Computed values

r2SCAN meta-GGA run on PdNiSi2 (Pmn21), (010) surface, 5.4 Å film finished: work function = 5.01 eV
GGA-PBE run on ordered Ta₀.₅Nb₀.₅P (Imm2, No. 44), (010) facet, 6.7 Å thick finished: work function = 4.80 eV
DFT-LDA run on ZrN, (10-10) film, about 8 Å thick finished: work function = 3.61 eV
GGA-PBEsol run on Co₆Ir (C2/m, No. 12), (100) facet, 12.4 Å thick finished: work function = 4.79 eV
GGA-PBEsol run on orthorhombic NiGe (Pnma), (010) surface, 6.9 Å film finished: work function = 4.67 eV
optB88-vdW run on WC-type niobium nitride (P6̄m2, No. 187), (112̄0) facet, 10.2 Å thick finished: work function = 4.36 eV; vs lab value: NbN (phase not stated): work function = 3.92 eV
GGA-PBEsol run on Ca₂P (R3̄m, No. 166), (101̄1) facet, 14.2 Å thick finished: work function = 2.61 eV
DFT-LDA run on Si₂CGe (P3m1, No. 156), (112̄0) facet, 8.6 Å thick finished: work function = 4.55 eV